First-principles data

| Crystal | Symmetry | System | Functional | Remark | Result |
|---|---|---|---|---|---|
| Ti2CN | I41/amd | iron diffusion via vacancies, ordered compound, not a random alloy, X_Ti–V_Ti pair (X = migrating atom) | r2SCAN | this method missed its lab check | Q at fixed vacancy concentration 3.74 eV |
| gaseous Co(SiCl3)(CO)3 | - | name: tricarbonyl(trichlorosilyl)cobalt | binary-encounter-Bethe (BEB) theory on Hartree-Fock orbitals with an ωB97M-V threshold | not checked against measurements; its ionization threshold is unsure | Maxwellian EII rate coefficient at kT_e = 2 eV 3.7e-16 m³/s; Maxwellian EII rate coefficient at kT_e = 3 eV 3e-15 m³/s |
| the gas-phase dissociative ionization e⁻ + ZrCl3(NMe2) → ZrCl3⁺ + NMe2 + 2 e⁻ | - | - | CCSD(T)//ωB97X-D3(BJ) | not checked against measurements | thermodynamic energy threshold E_thr at 0 K 11.87 eV |
| α-alumina | R-3c | (Ca_Al–Ge_Al) defect complex, charge +1, spin 1/2, about C1 symmetry, nucleus: Al with 6 O at 1.80 to 2.01 Å, 1.99 Å from the atom with the most spin | DD-PBE0 on HSE06 geometries | the isotropic part lacks core polarization | isotropic ²⁷Al HFCC -16.4 MHz; axial part b of the aluminum-27 hyperfine interaction (A∥ = A_iso + 2b) 0.51 MHz |
| a-InGaO (In:Ga = 1:5) | - | Ga atom (neighbours O at 1.76, 1.82, 1.85 and 1.88 Å; nearest metal Ga at 3.05 Å; 2.88 Å from the defect) at an O vacancy (charge +2; the missing O was bonded to 2 Ga; nearest metals Ga at 2.7 Å, Ga at 2.7 Å, Ga at 2.9 Å, Ga at 2.9 Å and Ga at 3.4 Å) | r2SCAN ΔSCF | not checked against measurements; a learned potential made the glass; includes a lasting rearrangement of the glass; without the cell's charged background, about 0.2 eV higher per unit of positive charge | core-electron binding energy shift ΔCEBE of Ga 2p from the Ga mean in the defect-free film -0.45 eV |
| 4H-silicon carbide | - | (C_Si–F_C) defect complex, at the h site of Si and the k site of C, spin moment 0 μB in charge state +1 and 1 μB in charge state 0 | DD-r2SCAN | may be a broken-symmetry spin state; such values missed their lab check | E_rel (q = +1, from the q = 0 geometry) 0.77 eV; E_rel (q = 0, from the q = +1 geometry) 0.79 eV |
| isolated Na adatom on a 1T-PtSe2 monolayer | - | - | r2SCAN+rVV10 | may depend on the cell and k-mesh | shortest distance to an Se atom at the most stable adsorption site 2.89 Å; adatom z coordinate at its ground-state site, with the clean surface's topmost atom at z = 0 1.97 Å; q_Bader at the most stable adsorption site 0.88 e; abs(μ_spin) on the adatom (Hirshfeld, lowest site) 0.01 μ_B |
| arsenic replacing a dangling-bond carbon atom back-bonded to three silicon atoms close to the interface of SiO2 with the polar surfaces of 4H-SiC | - | depth 0.9 Å in the 4H-SiC, SiO2 on C-face (000-1), interface 2 | HSE06 | one site in one model; not checked against measurements | passivation reaction energy (negative if exothermic) exchanging atoms with grey As and graphite (Fermi level at mid-gap of 4H-SiC) -0.49 eV |
| Si(100)-(2×1), with one H on each dimer atom | - | band of the skeletal bend at Si bonded to C, two O and Si (the 2nd highest in wavenumber of 3 such; one mode per cell) at the reacting site after the step Si-H* + SiPh(OMe)3 → Si-SiPh(OMe)2* + MeOH, 1.2 nm² cell | PBEsol | not checked against measurements; the product may have lower forms; rough, from few k-points | in-plane IR intensity per cell (x + y) 23 km/mol |
| CH3N(CH3)CH2CH adsorbed on Al-terminated NiAl(100) | - | - | RPBE//rev-vdW-DF2 | the same calculation in rev-vdW-DF2 missed its lab check | formation energy taking CH4(g), NH3(g) and H2(g) as reference states 3.91 eV |
| Ni2Al3 | P-3m1 | Pt on Ni's site | r2SCAN | not checked against measurements | heat of solution of platinum (references: bulk Pt and bulk Ni) -0.90 eV |
| amorphous Ga-Zn oxide (Ga:Zn = 1:5) | - | O atom (neighbours Ga at 1.89 Å (which has 4 O), Zn at 1.97 Å (3 O), Zn at 2.06 Å (4 O), Zn at 2.28 Å (5 O); 2.22 Å from the defect) at an O vacancy (charge +2; the missing O was bonded to 4 Zn; nearest metals Zn at 2.1 Å, Zn at 2.4 Å, Zn at 2.6 Å, Zn at 3.0 Å and Ga at 3.2 Å), 1 eV broadening, energy scale calibrated to ZnO's measured peak | LAK with a full core hole on r2SCAN geometries | such values missed their lab check; a learned potential made the glass; includes a lasting rearrangement of the glass | oxygen K-edge XAS onset (0.25 Mb cross-section threshold) 532.13 eV; center of mass of the O K-edge XAS spectrum between 528 and 548 eV 538.30 eV; O K-edge XANES peak energy (peak 1 of 5) 533.4 eV; E_peak (O K-edge XAS, 2nd of 5 peaks) 535.0 eV; O K-edge absorption peak energy (3rd of 5 peaks) 537.7 eV; photon energy of the 4th of 5 absorption maxima at the oxygen K edge 541.4 eV |
| a-GaZnO (Ga:Zn = 1:2) | - | O atom (of a hydroxyl; neighbours Ga at 1.92 Å (which has 4 O), Zn at 2.01 Å (4 O), Zn at 2.28 Å (5 O); H at 1.025 Å; 1.02 Å from the defect) at interstitial H (charge +1; as a hydroxyl; nearest metals Ga at 2.2 Å, Ga at 2.4 Å, Zn at 2.5 Å, Zn at 2.7 Å and Zn at 2.9 Å), spectral broadening 1 eV, measured ZnO peak used as the energy calibration standard | LAK with a full core hole on r2SCAN geometries | such values missed their lab check; a learned potential made the glass | oxygen K-edge XAS onset (0.25 Mb cross-section threshold) 533.81 eV; center of mass of the O K-edge XAS spectrum between 528 and 548 eV 539.81 eV; oxygen K-shell absorption peak energy E_p (only peak) 539.1 eV |
| WC | P-6m2 | free-standing 3.06 nm thick (11-20) film, 21 atomic layers | r2SCAN | magnetic here, unlike the bulk, perhaps spuriously | relaxed d_1,2 (top layer = 1) 1.319 Å; relaxed d_2,3 (top layer = 1) 1.473 Å; relaxed d_3,4 (top layer = 1) 1.451 Å |
| aqueous cleavage of the Si-N bond of Si(SiH3)3-NHSiH3 (a cluster model of silicon-rich nitride) by acid hydrolysis with H3O⁺ | - | extra explicit waters: 3, etchant: 1 M, mechanism: associative | ωB97M-V/SMD//B3LYP-D4 | this method missed its lab check; in ωB97M-V/SMD it lies below a neighboring minimum, so is no barrier from that side | free energy of the second transition state (Si–N bond breaking and hydrogen transfer) with respect to the isolated reactants at 25 °C 29.7 kJ/mol |
| diamond-cubic Ge | Fd-3m | N on Ge's site next to Si on Ge's site, at the measured lattice, charge -1, Cs symmetry | HSE06 | - | N-Si bond distance at the defect in the 64-site cell with one k-point 1.772 Å |